| Formula | System | Functional | Remark | Result |
|---|---|---|---|---|
| exit-channel complex of the gas-phase HfH2F2 + SiH4 → HfH3F + SiH3F ligand exchange | S = 0 | PBE0-D3(BJ)//ωB97X-D3(BJ) | not checked against measurements | relative enthalpy at 298 K (vs. separated reactants) 79.0 kJ mol⁻¹ |
| a-InZnO (In:Zn = 1:5) | O atom (bonded to 1 In and 3 Zn; 3.13 Å from the defect) at an O vacancy with one H 2.2 Å away (charge -1; as H on metal; the missing O was bonded to 4 Zn; the metals nearest to the vacant site are Zn at 1.6 Å, Zn at 1.6 Å, Zn at 1.9 Å, Zn at 2.3 Å and Zn at 3.4 Å) | r²SCAN | not checked against measurements; a learned potential made the glass; it may ionize in a larger cell; metals trap two of the electrons, and in HSE06 such forms are almost never as stable as charge +1; without the cell's charged background, about 0.2 eV higher per unit of positive charge; with the core hole its sign may differ | O 1s binding energy shift in the initial-state approximation, relative to the O mean in the pristine film -0.07 eV; initial-state O 1s core-level shift (CLS) from the same atom's binding energy in the pristine structure -0.12 eV |
| amorphous-phase TiSi2O6 | reaction Si-O + H2O → Si-OH + H-O of one molecule with one Si-O bond, prior to reaction, with the molecule alongside one representative 1.61 Å bond between the attacked Si, bound to 4 O, and the leaving O, bridging 1 Si and 1 Ti at 139° | r2SCAN+rVV10 | a learned potential made the glass; other bonds change too | d(Si–O) between the attacked and leaving atoms 1.61 angstrom; Si···O separation of the attacked centre and the guest molecule's O 3.59 angstrom; separation between the incoming molecule's O and the transferred H 0.97 angstrom; d(O_leaving–H_transferred) 3.70 angstrom |
| a-InGaO (In:Ga = 3:1) | O atom (bonded to 4 In; 2.63 Å from the defect) at an O vacancy holding two H (charge +2; as one H on metal and a hydroxyl; the missing O was bonded to 3 In and 1 Ga; nearest metals In at 2.1 Å, Ga at 2.2 Å, In at 2.2 Å, In at 2.5 Å and In at 3.4 Å) | r²SCAN | such values missed their lab check; a learned potential made the glass | ¹⁷O quadrupolar coupling constant C_Q -2.91 MHz; quadrupolar asymmetry parameter ηQ 0.25 |
| fcc Cu Σ3(112)[1-10] symmetrical tilt grain boundary with Au solute | Cu substitutional site, 1.1 Å off the boundary plane, 1 solute/0.63 nm² | r²SCAN | this method missed its lab check | impurity segregation energy with respect to the substitutional position in bulk Cu (negative = attractive) -0.04 eV |
| the reaction Rh(CH2CHCH2)(CO)2* → Rh(CH2CHCH)(CO)2* + H* on Rh(111) precovered with 9.9 H per nm² | 1.01 nm² cell | rev-vdW-DF2 | the barrier may be too high, as the path starts above the reactants' lowest state | d(C–H) at the transition state for the bond being cleaved 1.61 angstrom; abs(ν_imag) at the TS, rigid slab 757 1/cm; net atomic Bader charges summed over the adsorbate in the transition state -0.39 e; ZPE difference between transition state and initial state -0.17 eV |
| single interstitial Ni atom in a-ZrO2 | charge state q = +2, electron chemical potential at midgap, average over the cells' most stable sites | r2SCAN+rVV10 on r2SCAN geometries | not checked against measurements; a learned potential made the glass | dissolution energy relative to bulk Ni -0.30 eV; formation energy with μ_Ni set to the energy of an isolated Ni atom -5.15 eV |
| a 5-atom Sb cluster on bare CoSi2(111), ending in a Si-Co-Si trilayer | unreacted with the surface | RPBE | the same calculation in r2SCAN+rVV10 missed its lab check | total energy difference, heaped or upright configuration minus flat-lying configuration 0.25 eV |
| diamond (C) | substitutional Li, charge -1, spin 1, about Cs symmetry, nucleus: C with 3 C at 1.49 Å and 1 Li at 1.81 Å, with the most spin, mean of 2 alike | r2SCAN on HSE06 geometries | in a test radical the isotropic part was over 25% off the all-electron value | ¹³C Fermi contact term a 72.9 MHz; ¹³C anisotropic hyperfine parameter b (A∥ = a + 2b) 28.1 MHz |
| Si-Si bond oxidation by peracetic acid in water (Si cluster model Si(OH)3-SiH2SiH3) | 1 M etchant, +3 explicit H2O, multi-step oxidation | ωB97M-V/SMD//B3LYP-D4 | this method missed its lab check | Gibbs free energy barrier at 25 °C (largest rise from the reactants or any preceding minimum) 74.4 kJ mol⁻¹; log10 of the per-bond transition state theory rate in s⁻¹ at 25 °C in 1 M etchant -0.2; log k2 (Eyring, per bond, k2 in M⁻¹ s⁻¹, 25 °C, infinite dilution) -0.2 |
| a-GaZnO (Ga:Zn = 1:1) | O atom (neighbours Ga at 1.83 Å (which has 4 O), Ga at 1.93 Å (4 O), Ga at 1.97 Å (4 O); 2.11 Å from the defect) at an O vacancy (charge +2; the missing O was bonded to 2 Ga and 1 Zn; nearest metals Ga at 1.8 Å, Zn at 2.5 Å, Ga at 2.6 Å, Ga at 2.7 Å and Ga at 3.4 Å) | LAK ΔSCF on r2SCAN geometries | not checked against measurements; a learned potential made the glass; includes a lasting rearrangement of the glass; without the cell's charged background, about 0.2 eV higher per unit of positive charge | O 1s chemical shift in binding energy, referenced to the average of all O sites in the defect-free film 1.27 eV |
| rhombohedral AlLaO3 | vacancy on the La sublattice, total spin moment of 1 μB in the -2 charge state and 0 μB in the -3 charge state | HISS | this method missed its lab check | (3-/2-) level relative to the valence band maximum 1.27 eV; (3-/2-) level's depth below the conduction band minimum 4.89 eV |
| a-In–Ga–Zn–O with cation ratio In:Ga:Zn = 4:1:1 | O atom (neighbours In at 2.19 Å (which has 5 O), In at 2.25 Å (5 O), In at 2.29 Å (5 O), In at 2.32 Å (6 O); 1.68 Å from the defect) at an O vacancy (charge +2; the missing O was bonded to 4 In; nearest metals In at 2.0 Å, In at 2.3 Å, In at 2.5 Å, In at 2.6 Å and In at 3.1 Å), broadening = 1 eV, energy calibrated to expt. ZnO peak | r2SCAN with a full core hole | such values missed their lab check; a learned potential made the glass; includes a lasting rearrangement of the glass | oxygen K-edge XAS onset (0.25 Mb cross-section threshold) 531.34 eV; E_centroid (O K-edge XAS, 528–548 eV) 537.95 eV; energy of the 1st of 3 peaks in the oxygen K-edge X-ray absorption spectrum 533.0 eV; O K-edge absorption peak energy (2nd of 3 peaks) 538.6 eV; photon energy at the 3rd of 3 O K-edge absorption maxima 543.5 eV |
| a-GaZnO (Ga:Zn = 1:2) | Ga atom (with a share of the trapped electrons; neighbours O at 1.89, 1.93 and 1.94 Å; nearest metal Zn at 2.47 Å; 1.49 Å from the defect) at an O vacancy (charge 0; the missing O was bonded to 1 Ga and 2 Zn; nearest metals Ga at 1.5 Å, Zn at 1.5 Å, Zn at 2.1 Å, Ga at 3.2 Å and Zn at 3.4 Å) | r²SCAN | such values missed their lab check; a learned potential made the glass; the sign means little, as η is near 1 | ⁷¹Ga C_Q 17.5 MHz; quadrupolar asymmetry parameter ηQ 0.88 |
| boundary diffusion of P in hcp Ru along the (10-13)[1-210] symmetric tilt boundary | - | RPBE | the same calculation in r2SCAN missed its lab check | energy penalty for substitutional occupancy by P relative to its most stable state there 0.00 eV; energy of the P_Ru–V_Ru pair relative to the most stable P state there 1.32 eV; relative energy of the P interstitial or interstitialcy, referenced to the most stable P state there 0.18 eV |
| reaction Si3H8* → SiH3SiH2SiH2* + H* on Si-terminated NbSi2(10-12) precovered with 7.8 CH3O per nm² | slab area 1.53 × 10⁻¹⁴ cm² per cell | optB88-vdW//rev-vdW-DF2 | not checked against measurements; the surface itself rearranges; an adsorbed state may be short-lived; it may split as it lands; the layer rearranges into a higher form than its reference, and a lower one may exist | surface reaction energy ΔE, each adsorbate in its own cell 0.55 eV |